Q: What does HSE06 on r²SCAN geometries give for a Zn atom (neighbours O at 1.90, 1.96 and 2.05 Å; H at 1.68 Å; nearest metal Zn at 2.79 Å; 1.68 Å from the defect) at an O vacancy holding two H (charge +2; as one H on metal and a hydroxyl; the missing O was bonded to 4 Zn; nearest metals Zn at 1.8 Å, Zn at 1.9 Å, Zn at 2.1 Å, Zn at 2.4 Å and Zn at 3.4 Å) in amorphous Ga-Zn oxide (Ga:Zn = 1:2) (remark: such values missed their lab check; a learned potential made the glass; the sign means little, as η is near 1)?
A: The ⁶⁷Zn NQCC (C_Q) is -17.3 MHz and the asymmetry parameter of the nuclear quadrupole interaction is 0.96.

Q: What does HSE06 on r²SCAN geometries give for a Zn atom (bonded to 4 O at 1.92 to 2.03 Å) in a-GaZnO (Ga:Zn = 1:5) (defect-free, quenched sample 6) (remark: such values missed their lab check; a learned potential made the glass)?
A: The ⁶⁷Zn NQCC (C_Q) is 11.2 MHz.

Q: What does HSE06 on r²SCAN geometries give for a Zn atom (bonded to 4 O; 2.68 Å from the defect) at an O vacancy holding two H (charge 0; as two H on metals; the missing O was bonded to 4 Zn; nearest metals Zn at 1.7 Å, Zn at 2.0 Å, Zn at 2.5 Å, Zn at 3.1 Å and Zn at 3.4 Å) in amorphous In-Zn oxide (In:Zn = 1:3) (remark: such values missed their lab check; a learned potential made the glass; includes a lasting rearrangement of the glass)?
A: The ⁶⁷Zn NQCC (C_Q) is -20.3 MHz.

Task: estimate the r2SCAN result for a Zn atom (bonded to 4 O; 3.10 Å from the defect) at an O vacancy (charge 0; the missing O was bonded to 2 In and 2 Zn; nearest metals In at 1.3 Å, Zn at 2.1 Å, In at 2.4 Å, Zn at 3.1 Å and Zn at 3.1 Å) in amorphous phase of In-Ga-Zn-O with 2:1:3 cation stoichiometry (remark: such values missed their lab check; a learned potential made the glass).
Answer: ⁶⁷Zn NQCC (C_Q) 15.5 MHz and asymmetry parameter of the nuclear quadrupole interaction 0.32

Q: What does HSE06 on r²SCAN geometries give for a Zn atom (bonded to 4 O at 1.96 to 2.03 Å) in a-InZnO (In:Zn = 1:5) (defect-free, quenched sample 4) (remark: such values missed their lab check; a learned potential made the glass)?
A: The ⁶⁷Zn NQCC (C_Q) is -21.2 MHz.

Task: estimate the r2SCAN result for a Zn atom (bonded to 4 O; 3.17 Å from the defect) at an O vacancy with one H 2.9 Å away (charge -1; as H on metal; the missing O was bonded to 4 Zn; the metals nearest to the vacant site are Zn at 1.5 Å, Zn at 1.6 Å, Zn at 1.8 Å, Zn at 2.3 Å and Zn at 3.2 Å) in amorphous In-Zn oxide (In:Zn = 1:2) (remark: such values missed their lab check; a learned potential made the glass; it may ionize in a larger cell; metals trap two of the electrons, and in HSE06 such forms are almost never as stable as charge +1).
Answer: ⁶⁷Zn NQCC (C_Q) 15.5 MHz and asymmetry parameter of the nuclear quadrupole interaction 0.61

Task: estimate the HSE06 on r²SCAN geometries result for a Zn atom (bonded to 4 O; 3.33 Å from the defect) at interstitial H (charge +1; as a hydroxyl; nearest metals Zn at 2.5 Å, Ga at 2.7 Å, In at 2.8 Å, Zn at 3.0 Å and Zn at 3.1 Å) in amorphous phase of In-Ga-Zn-O with 1:3:6 cation stoichiometry (remark: such values missed their lab check; a learned potential made the glass).
Answer: ⁶⁷Zn NQCC (C_Q) 26.5 MHz

Q: What does r2SCAN give for a Zn atom (bonded to 4 O; 3.53 Å from the defect) at interstitial H (charge -1; as a hydroxyl; nearest metals Zn at 2.4 Å, Zn at 2.5 Å, Ga at 2.6 Å, Ga at 2.7 Å and Zn at 2.7 Å) in a-GaZnO (Ga:Zn = 1:1) (remark: such values missed their lab check; a learned potential made the glass; metals trap two of the electrons; includes a lasting rearrangement of the glass)?
A: The ⁶⁷Zn NQCC (C_Q) is 12.7 MHz and the asymmetry parameter of the nuclear quadrupole interaction is 0.24.